Relaxed structures from a DFT study of Ga on Pt's site at the top of the slip by 1/6[11-2] on (111) in Pt (Fm-3m)

They can include metastable forms and reference structures, such as a clean host or a free molecule. Learned potentials proposed many of the starting structures, and made any amorphous part.

A guest at one site (GaPt119), relaxed in r2SCAN with the slip held:
120
Lattice="8.3613 -4.8274 0 0 9.6548 0 -0.1672 1.5126 22.8473" pbc="T T T"
Pt 5.572 -1.609 1.088
Pt 1.395 0.805 1.101
Pt 4.18 0.805 1.101
Pt 6.967 0.805 1.09
Pt 0.001 3.218 1.096
Pt 2.787 3.216 1.104
Pt 5.573 3.218 1.097
Pt 1.393 5.631 1.091
Pt 4.18 5.631 1.091
Pt 6.968 5.633 1.09
Pt 0.001 8.047 1.089
Pt 2.787 8.046 1.092
Pt 4.18 -0.803 3.374
Pt 6.972 -0.806 3.36
Pt 0.004 1.608 3.376
Pt 2.788 1.609 3.397
Pt 5.571 1.608 3.377
Pt 1.396 4.021 3.377
Pt 4.178 4.02 3.379
Pt 6.964 4.022 3.362
Pt 0 6.438 3.363
Pt 2.787 6.44 3.361
Pt 5.574 6.436 3.363
Pt 1.395 8.854 3.374
Pt 6.965 -2.411 5.637
Pt 5.573 0 5.64
Pt 6.97 2.417 5.639
Pt -0.005 4.83 5.638
Pt 2.786 4.826 5.643
Pt 5.578 4.829 5.64
Pt 1.394 7.238 5.637
Pt 4.179 7.236 5.637
Pt 0.001 9.656 5.64
Pt 2.788 0 5.673
Pt 1.395 2.415 5.675
Pt 4.181 2.414 5.679
Pt 5.554 -1.604 7.908
Pt 6.951 0.819 7.91
Pt -0.022 3.23 7.911
Pt 5.597 3.233 7.917
Pt 1.388 5.611 7.91
Pt 4.184 5.611 7.912
Pt 6.983 5.646 7.91
Pt 2.786 8.019 7.91
Pt 0.019 8.053 7.91
Pt 1.412 0.815 7.959
Pt 4.164 0.817 7.964
Pt 2.79 3.197 7.966
Pt 4.155 -0.782 10.204
Pt 6.956 -0.799 10.202
Pt 0.033 1.621 10.212
Ga 2.774 1.605 10.242
Pt 5.547 1.62 10.216
Pt 1.398 3.989 10.209
Pt 4.174 3.99 10.219
Pt 6.984 4.032 10.204
Pt 0.004 6.434 10.2
Pt 2.786 6.422 10.205
Pt 5.572 6.44 10.2
Pt 1.423 8.875 10.21
Pt 5.393 -1.699 12.537
Pt 8.183 -1.707 12.544
Pt 1.218 0.702 12.532
Pt 4.017 0.72 12.491
Pt 6.802 0.708 12.543
Pt 2.632 3.12 12.496
Pt 8.2 3.116 12.539
Pt 1.224 5.519 12.541
Pt 4.015 5.538 12.545
Pt 6.799 5.543 12.54
Pt 2.614 7.94 12.543
Pt 5.426 3.133 12.55
Pt 8.198 -3.311 14.842
Pt 4.008 -0.898 14.836
Pt 6.796 -0.901 14.842
Pt 2.625 1.515 14.818
Pt 5.403 1.514 14.838
Pt 8.193 1.511 14.846
Pt 1.226 3.92 14.84
Pt 4.013 3.923 14.84
Pt 6.805 3.929 14.846
Pt 2.618 6.336 14.844
Pt 5.405 6.34 14.846
Pt 1.23 8.755 14.841
Pt 6.801 -2.51 17.113
Pt 2.621 -0.095 17.105
Pt 5.405 -0.098 17.108
Pt 8.192 -0.096 17.116
Pt 1.228 2.318 17.108
Pt 4.013 2.317 17.107
Pt 6.8 2.318 17.116
Pt 2.619 4.73 17.113
Pt 5.408 4.731 17.118
Pt 8.196 4.732 17.111
Pt 1.226 7.144 17.113
Pt 4.013 7.142 17.115
Pt 5.407 -1.706 19.384
Pt 8.195 -1.705 19.388
Pt 1.228 0.709 19.382
Pt 4.012 0.708 19.381
Pt 6.798 0.708 19.385
Pt 2.619 3.122 19.387
Pt 5.406 3.122 19.388
Pt 8.195 3.122 19.385
Pt 1.226 5.535 19.389
Pt 4.013 5.534 19.39
Pt 6.803 5.536 19.387
Pt 2.62 7.948 19.384
Pt 8.195 -3.315 21.662
Pt 4.013 -0.901 21.658
Pt 6.801 -0.901 21.661
Pt 2.62 1.512 21.665
Pt 5.406 1.513 21.661
Pt 8.194 1.512 21.662
Pt 1.227 3.926 21.67
Pt 4.013 3.926 21.669
Pt 6.8 3.927 21.662
Pt 2.62 6.339 21.666
Pt 5.407 6.34 21.663
Pt 1.226 8.754 21.658

A guest at one site (GaPt119), relaxed in r2SCAN with the slip held:
120
Lattice="8.3613 -4.8274 0 0 9.6548 0 -0.1672 1.5126 22.8473" pbc="T T T"
Pt 5.58 -1.612 1.085
Pt 1.394 0.804 1.117
Pt 4.178 0.803 1.099
Pt 6.968 0.805 1.09
Pt 0.003 3.216 1.1
Pt 2.784 3.216 1.1
Pt 5.568 3.216 1.086
Pt 1.394 5.637 1.086
Pt 4.18 5.633 1.09
Pt 6.97 5.631 1.1
Pt 0 8.05 1.098
Pt 2.787 8.05 1.098
Pt 4.183 -0.806 3.367
Pt 6.964 -0.803 3.368
Pt 0 1.609 3.399
Pt 2.788 1.609 3.4
Pt 5.577 1.611 3.368
Pt 1.393 4.024 3.37
Pt 4.184 4.025 3.368
Pt 6.966 4.022 3.368
Pt 0 6.433 3.367
Pt 2.786 6.433 3.367
Pt 5.571 6.439 3.368
Pt 1.394 8.849 3.399
Pt 6.945 -2.4 5.643
Pt 5.553 0.017 5.646
Pt 4.203 2.427 5.644
Pt 6.993 2.423 5.645
Pt -0.006 4.803 5.646
Pt 2.792 4.801 5.647
Pt 5.595 4.843 5.646
Pt 1.394 7.214 5.642
Pt 4.156 7.248 5.644
Pt 2.766 0.012 5.683
Pt 1.393 2.388 5.687
Pt 0.023 9.669 5.685
Pt 5.567 -1.606 7.905
Pt 4.146 0.806 7.912
Pt 6.966 0.804 7.9
Pt 0.01 3.192 7.912
Pt 2.772 3.189 7.914
Pt 5.58 3.221 7.905
Pt 1.393 5.625 7.904
Pt 4.181 5.631 7.901
Pt 7.001 5.636 7.911
Pt 0.019 8.072 7.909
Pt 2.769 8.068 7.909
Ga 1.401 0.809 7.959
Pt 4.193 -0.814 10.209
Pt 6.982 -0.813 10.199
Pt 0.007 1.599 10.179
Pt 2.796 1.615 10.187
Pt 5.57 1.597 10.196
Pt 1.392 4.037 10.211
Pt 4.167 4.026 10.198
Pt 6.952 4.013 10.21
Pt -0.007 6.446 10.197
Pt 5.58 6.425 10.197
Pt 2.786 6.453 10.198
Pt 1.388 8.862 10.177
Pt 5.409 -1.705 12.543
Pt 8.195 -1.7 12.546
Pt 1.222 0.705 12.526
Pt 4.009 0.707 12.54
Pt 6.801 0.71 12.539
Pt 2.616 3.118 12.543
Pt 5.406 3.12 12.538
Pt 8.196 3.122 12.544
Pt 1.228 5.538 12.544
Pt 4.015 5.533 12.54
Pt 6.8 5.537 12.544
Pt 2.625 7.948 12.544
Pt 8.197 -3.316 14.841
Pt 4.017 -0.902 14.847
Pt 6.804 -0.902 14.845
Pt 2.617 1.511 14.84
Pt 5.404 1.511 14.84
Pt 8.194 1.515 14.843
Pt 4.01 3.924 14.842
Pt 6.797 3.925 14.843
Pt 2.621 6.343 14.844
Pt 5.41 6.339 14.843
Pt 1.227 8.756 14.839
Pt 1.227 3.93 14.851
Pt 6.802 -2.51 17.116
Pt 2.619 -0.096 17.111
Pt 5.407 -0.097 17.112
Pt 8.194 -0.095 17.117
Pt 1.226 2.318 17.116
Pt 4.012 2.317 17.114
Pt 6.799 2.316 17.111
Pt 2.621 4.732 17.116
Pt 5.407 4.73 17.112
Pt 8.194 4.731 17.111
Pt 1.226 7.145 17.112
Pt 4.016 7.143 17.113
Pt 5.407 -1.706 19.386
Pt 8.194 -1.706 19.394
Pt 1.226 0.708 19.389
Pt 4.013 0.708 19.386
Pt 6.8 0.708 19.385
Pt 2.62 3.122 19.393
Pt 5.407 3.121 19.385
Pt 8.194 3.122 19.383
Pt 1.226 5.535 19.388
Pt 4.014 5.535 19.385
Pt 6.801 5.535 19.387
Pt 2.619 7.95 19.383
Pt 8.195 -3.315 21.67
Pt 4.012 -0.901 21.66
Pt 6.802 -0.901 21.666
Pt 2.619 1.513 21.67
Pt 5.407 1.513 21.661
Pt 8.194 1.512 21.661
Pt 1.226 3.924 21.671
Pt 4.012 3.926 21.665
Pt 6.802 3.927 21.66
Pt 2.62 6.339 21.661
Pt 5.407 6.341 21.662
Pt 1.226 8.754 21.663

A guest at one site (GaPt119), relaxed in r2SCAN with the slip held:
120
Lattice="8.3613 -4.8274 0 0 9.6548 0 -0.1672 1.5126 22.8473" pbc="T T T"
Pt 5.572 -1.607 1.093
Pt 1.393 0.803 1.119
Pt 4.186 0.803 1.091
Pt 6.966 0.807 1.093
Pt 0 3.218 1.12
Pt 2.787 3.218 1.12
Pt 5.576 3.22 1.094
Pt 1.394 5.635 1.094
Pt 4.182 5.634 1.093
Pt 6.962 5.63 1.092
Pt -0.001 8.043 1.093
Pt 2.787 8.043 1.093
Pt 4.16 -0.798 3.375
Pt 6.947 -0.792 3.37
Pt 0.019 1.62 3.406
Pt 2.769 1.62 3.405
Pt 5.558 1.623 3.376
Pt 1.394 4 3.408
Pt 4.202 4.036 3.371
Pt 6.988 4.029 3.376
Pt -0.005 6.415 3.377
Pt 2.791 6.416 3.377
Pt 5.59 6.451 3.376
Pt 1.393 8.826 3.37
Pt 7 -2.414 5.641
Pt 2.771 0.028 5.64
Pt 5.575 0 5.642
Ga 1.393 2.413 5.645
Pt 4.149 2.414 5.64
Pt 6.967 2.413 5.642
Pt 0.017 4.8 5.642
Pt 2.772 4.802 5.642
Pt 5.574 4.827 5.643
Pt 1.393 7.242 5.642
Pt 4.181 7.242 5.642
Pt 0.015 9.681 5.64
Pt 5.591 -1.623 7.904
Pt 1.395 0.828 7.869
Pt 4.201 0.793 7.908
Pt 6.989 0.798 7.904
Pt 0.02 3.208 7.873
Pt 2.767 3.207 7.873
Pt 5.557 3.203 7.904
Pt 4.159 5.625 7.905
Pt 6.947 5.62 7.909
Pt 1.393 5.655 7.91
Pt -0.004 8.067 7.904
Pt 2.792 8.067 7.903
Pt 4.173 -0.807 10.21
Pt 6.954 -0.799 10.211
Pt 0.003 1.611 10.179
Pt 2.786 1.611 10.18
Pt 5.572 1.611 10.21
Pt 1.395 4.022 10.182
Pt 4.197 4.032 10.212
Pt 6.975 4.022 10.209
Pt -0.004 6.431 10.212
Pt 2.787 6.433 10.212
Pt 5.577 6.442 10.21
Pt 1.391 8.837 10.21
Pt 5.404 -1.703 12.549
Pt 8.194 -1.706 12.534
Pt 1.227 0.709 12.532
Pt 4.011 0.712 12.539
Pt 2.62 3.12 12.531
Pt 8.195 3.12 12.55
Pt 1.226 5.53 12.544
Pt 6.804 5.538 12.542
Pt 6.798 0.709 12.553
Pt 5.408 3.125 12.55
Pt 4.015 5.534 12.552
Pt 2.62 7.946 12.552
Pt 8.196 -3.315 14.841
Pt 4.016 -0.901 14.846
Pt 6.805 -0.903 14.846
Pt 2.619 1.513 14.84
Pt 5.406 1.512 14.846
Pt 8.195 1.513 14.85
Pt 1.226 3.926 14.844
Pt 4.008 3.925 14.846
Pt 6.798 3.927 14.846
Pt 2.619 6.341 14.849
Pt 5.408 6.339 14.847
Pt 1.226 8.757 14.844
Pt 6.802 -2.511 17.115
Pt 2.62 -0.096 17.112
Pt 5.408 -0.097 17.114
Pt 8.195 -0.096 17.12
Pt 1.227 2.317 17.115
Pt 4.013 2.317 17.114
Pt 6.8 2.317 17.115
Pt 2.619 4.731 17.12
Pt 5.406 4.73 17.114
Pt 8.194 4.731 17.112
Pt 1.226 7.145 17.116
Pt 4.014 7.144 17.116
Pt 5.407 -1.705 19.386
Pt 8.195 -1.705 19.393
Pt 1.226 0.71 19.387
Pt 4.011 0.708 19.385
Pt 6.8 0.707 19.39
Pt 2.619 3.122 19.393
Pt 5.407 3.122 19.386
Pt 8.194 3.121 19.386
Pt 1.226 5.534 19.394
Pt 4.014 5.535 19.39
Pt 6.802 5.535 19.385
Pt 2.62 7.949 19.386
Pt 8.194 -3.312 21.668
Pt 4.013 -0.901 21.662
Pt 6.803 -0.902 21.67
Pt 2.619 1.516 21.668
Pt 5.412 1.51 21.657
Pt 8.197 1.511 21.669
Pt 1.226 3.926 21.684
Pt 4.011 3.925 21.669
Pt 6.801 3.926 21.662
Pt 2.617 6.338 21.669
Pt 5.402 6.338 21.657
Pt 1.226 8.759 21.657

A guest at one site (GaPt119), relaxed in r2SCAN with the slip held:
120
Lattice="8.3613 -4.8274 0 0 9.6548 0 -0.1672 1.5126 22.8473" pbc="T T T"
Pt 5.555 -1.603 1.1
Pt 8.341 -1.597 1.094
Pt 1.411 0.815 1.129
Pt 4.163 0.815 1.129
Pt 6.952 0.818 1.099
Pt 2.787 3.198 1.131
Pt 5.594 3.23 1.094
Pt 1.389 5.612 1.101
Pt 4.185 5.612 1.101
Pt 6.984 5.646 1.1
Pt 2.787 8.021 1.094
Pt 0.02 8.052 1.1
Pt 4.166 -0.779 3.368
Pt 6.969 -0.804 3.369
Pt 0.034 1.609 3.368
Ga 2.787 1.607 3.363
Pt 5.54 1.609 3.368
Pt 1.41 3.998 3.37
Pt 4.164 3.997 3.369
Pt 6.967 4.023 3.369
Pt -0.002 6.437 3.369
Pt 2.787 6.438 3.37
Pt 5.576 6.437 3.37
Pt 1.409 8.876 3.368
Pt 6.986 -2.428 5.635
Pt 2.787 0.022 5.602
Pt 5.596 -0.012 5.639
Pt 1.414 2.402 5.603
Pt 4.16 2.402 5.603
Pt 6.949 2.399 5.634
Pt 0.022 4.821 5.635
Pt 5.552 4.821 5.635
Pt 2.787 4.852 5.641
Pt 1.389 7.263 5.635
Pt 4.186 7.263 5.635
Pt -0.021 9.642 5.64
Pt 5.577 -1.611 7.909
Pt 1.393 0.804 7.884
Pt 4.182 0.804 7.884
Pt 6.971 0.803 7.909
Pt -0.002 3.219 7.912
Pt 2.788 3.219 7.885
Pt 5.576 3.22 7.911
Pt 1.394 5.635 7.91
Pt 4.18 5.636 7.91
Pt 6.965 5.63 7.91
Pt -0.003 8.043 7.909
Pt 2.787 8.044 7.91
Pt 4.176 -0.804 10.204
Pt 6.96 -0.799 10.216
Pt 0.002 1.612 10.205
Pt 2.787 1.61 10.19
Pt 5.572 1.613 10.204
Pt 1.392 4.019 10.206
Pt 4.183 4.02 10.206
Pt 6.975 4.026 10.216
Pt 0.001 6.436 10.209
Pt 2.788 6.428 10.217
Pt 5.574 6.437 10.209
Pt 1.397 8.85 10.204
Pt 5.408 -1.705 12.545
Pt 8.196 -1.707 12.55
Pt 1.227 0.708 12.542
Pt 4.013 0.708 12.541
Pt 6.801 0.708 12.547
Pt 2.62 3.12 12.544
Pt 5.405 3.121 12.549
Pt 8.193 3.122 12.546
Pt 1.227 5.535 12.549
Pt 4.013 5.535 12.55
Pt 6.799 5.536 12.547
Pt 2.62 7.949 12.548
Pt 8.195 -3.316 14.847
Pt 4.014 -0.9 14.844
Pt 6.802 -0.901 14.847
Pt 2.62 1.512 14.848
Pt 5.406 1.512 14.846
Pt 8.194 1.513 14.845
Pt 6.799 3.926 14.846
Pt 2.62 6.341 14.849
Pt 5.407 6.34 14.846
Pt 1.227 8.755 14.844
Pt 1.227 3.926 14.851
Pt 4.012 3.926 14.851
Pt 6.8 -2.51 17.114
Pt 2.62 -0.095 17.116
Pt 5.406 -0.097 17.113
Pt 8.195 -0.097 17.118
Pt 1.227 2.318 17.122
Pt 4.013 2.318 17.121
Pt 6.801 2.317 17.114
Pt 2.62 4.73 17.121
Pt 5.406 4.73 17.118
Pt 8.196 4.731 17.113
Pt 1.226 7.144 17.114
Pt 4.014 7.144 17.114
Pt 5.406 -1.706 19.386
Pt 8.196 -1.707 19.394
Pt 1.227 0.712 19.393
Pt 4.013 0.712 19.393
Pt 6.804 0.705 19.381
Pt 2.62 3.122 19.408
Pt 5.405 3.12 19.394
Pt 8.195 3.122 19.386
Pt 1.228 5.534 19.393
Pt 4.011 5.533 19.394
Pt 6.797 5.532 19.381
Pt 2.62 7.954 19.381
Pt 8.19 -3.317 21.662
Pt 4.014 -0.904 21.663
Pt 6.799 -0.899 21.664
Pt 2.62 1.511 21.689
Pt 5.411 1.51 21.662
Pt 8.192 1.515 21.663
Pt 1.227 3.926 21.689
Pt 4.013 3.926 21.689
Pt 6.802 3.928 21.664
Pt 2.62 6.344 21.663
Pt 5.409 6.342 21.664
Pt 1.225 8.751 21.663

A guest at one site (GaPt119), relaxed in r2SCAN with the slip held:
120
Lattice="8.3613 -4.8274 0 0 9.6548 0 -0.1672 1.5126 22.8473" pbc="T T T"
Pt 5.575 -1.609 1.093
Ga 1.394 0.806 1.091
Pt 4.149 0.804 1.092
Pt 6.968 0.805 1.093
Pt 0.016 3.191 1.094
Pt 2.771 3.192 1.094
Pt 5.573 3.218 1.093
Pt 1.393 5.632 1.094
Pt 4.181 5.632 1.093
Pt 7 5.631 1.093
Pt 0.015 8.072 1.092
Pt 2.771 8.072 1.092
Pt 0.018 1.597 3.332
Pt 2.768 1.597 3.331
Pt 1.393 8.871 3.331
Pt 4.202 -0.816 3.367
Pt 6.989 -0.811 3.362
Pt 5.557 1.595 3.361
Pt 1.394 4.047 3.368
Pt 4.16 4.017 3.362
Pt 6.947 4.01 3.367
Pt 5.591 6.423 3.362
Pt -0.005 6.458 3.362
Pt 2.792 6.458 3.362
Pt 6.966 -2.412 5.642
Pt 2.786 0 5.615
Pt 5.576 -0.001 5.64
Pt 1.394 2.414 5.616
Pt 4.183 2.416 5.642
Pt 6.964 2.412 5.64
Pt 0 4.831 5.642
Pt 2.788 4.831 5.642
Pt 5.572 4.826 5.64
Pt 1.394 7.237 5.641
Pt 4.184 7.239 5.641
Pt 0 9.654 5.616
Pt 5.569 -1.607 7.916
Pt 1.394 0.805 7.892
Pt 4.177 0.806 7.903
Pt 6.968 0.804 7.91
Pt 0 3.215 7.906
Pt 2.787 3.215 7.905
Pt 5.579 3.221 7.915
Pt 1.393 5.627 7.915
Pt 4.181 5.632 7.911
Pt 6.971 5.633 7.904
Pt 0.003 8.048 7.903
Pt 2.784 8.047 7.903
Pt 4.18 -0.804 10.206
Pt 6.967 -0.806 10.212
Pt 0 1.61 10.207
Pt 2.788 1.611 10.205
Pt 5.575 1.608 10.209
Pt 1.394 4.023 10.21
Pt 4.181 4.023 10.211
Pt 6.968 4.022 10.207
Pt 0.001 6.435 10.21
Pt 2.786 6.436 10.21
Pt 5.573 6.436 10.21
Pt 1.393 8.853 10.204
Pt 5.408 -1.705 12.547
Pt 1.226 0.706 12.549
Pt 4.014 0.708 12.544
Pt 6.801 0.709 12.548
Pt 5.406 3.123 12.547
Pt 8.194 3.123 12.544
Pt 1.226 5.535 12.55
Pt 4.013 5.536 12.548
Pt 6.8 5.536 12.546
Pt 2.62 7.95 12.544
Pt 8.195 -1.707 12.551
Pt 2.619 3.12 12.55
Pt 4.013 -0.901 14.845
Pt 6.803 -0.902 14.849
Pt 5.406 1.513 14.845
Pt 8.193 1.513 14.846
Pt 4.011 3.925 14.849
Pt 6.801 3.927 14.845
Pt 2.621 6.34 14.846
Pt 5.408 6.341 14.846
Pt 1.227 8.754 14.848
Pt 8.195 -3.315 14.853
Pt 2.619 1.512 14.852
Pt 1.226 3.925 14.854
Pt 6.803 -2.512 17.122
Pt 2.619 -0.093 17.121
Pt 5.411 -0.1 17.109
Pt 8.197 -0.098 17.122
Pt 1.226 2.318 17.135
Pt 4.011 2.315 17.121
Pt 6.801 2.317 17.114
Pt 2.617 4.729 17.121
Pt 5.403 4.728 17.109
Pt 8.194 4.735 17.121
Pt 4.013 7.144 17.114
Pt 1.226 7.15 17.109
Pt 5.404 -1.704 19.388
Pt 8.194 -1.705 19.414
Pt 1.226 0.708 19.414
Pt 4.016 0.706 19.386
Pt 6.797 0.71 19.388
Pt 2.62 3.122 19.413
Pt 5.409 3.123 19.388
Pt 8.194 3.119 19.388
Pt 1.226 5.539 19.387
Pt 4.016 5.537 19.388
Pt 6.798 5.533 19.387
Pt 2.62 7.946 19.388
Pt 3.994 -0.895 21.67
Pt 6.781 -0.889 21.665
Pt -0.149 1.523 21.7
Pt 2.602 1.523 21.7
Pt 5.391 1.527 21.67
Pt 8.189 1.492 21.671
Pt 1.226 3.905 21.701
Pt 4.033 3.939 21.665
Pt 6.82 3.933 21.67
Pt 2.624 6.319 21.67
Pt 5.423 6.354 21.67
Pt 1.226 8.73 21.665
